Simulation summary

We ran r²SCAN on PdRh2Ru [P4/mmm] and found that its lattice constant a is 2.695 Å and its lattice constant c is 7.685 Å.
We ran HSE on Cs2GeF2Br3Cl [Fmm2] and found that its volume is 32.9 Å³ per atom.
When GaCu3TiTa [Amm2] is calculated with PET-OMat-S (machine-learned potential), the energy of mixing from Ti2Cu3Ga and Ta2Cu3Ga in the Cmmm structure is 13.82 meV/atom.
We ran r²SCAN on a neutral Ca interstitial in Ca2Ag4Al5 [Fmmm] (33-atom cell) and found that its largest shift of a host atom is 0.814 Å.